Computed values

formula  case  functional  remark  result
amorphous SiO2 with 2.1 OSiMe3 and 2.1 OH per nm²  etch step (*O)3Si(OH) + HCl(g) → (*O)3SiCl + H2O(g) (HCl replacing OH), at the Si that starts bonded to O at 1.60, O at 1.61, O at 1.62 and O at 1.65 Å, whose 1.62 Å bond breaks, 1.45 nm² cell  HSE06-D3(BJ)//r²SCAN+rVV10 with a CCSD(T) cluster correction  not checked against measurements; one patch of a glass that a learned potential made; one site of one small amorphous model  adsorption energy of the pre-reaction complex (negative if exothermic) -0.22 eV; energy of reaction for infinitely separated reactants and products 0.38 eV; energy of reaction from infinitely separated reactants to surface-bound products prior to desorption 0.56 eV; energy required to desorb the volatile reaction product -0.18 eV
bromine-passivated Ge(100)-2×1 surface with one bromine atom on each dimer atom  etch step (*Ge)2GeBr2 + H2O(g) → (*Ge)GeBr2(OH) + *GeH (H2O breaking the Ge-Ge back bond; once the site has reacted with 1 Br2), simulation box with 1.28 nm² in-plane area  rev-vdW-DF2//r²SCAN+rVV10  not checked against measurements; includes the strain of a crowded layer; one ligand starts as a bridge to another atom  adsorption energy of the pre-reaction complex (negative if exothermic) -0.28 eV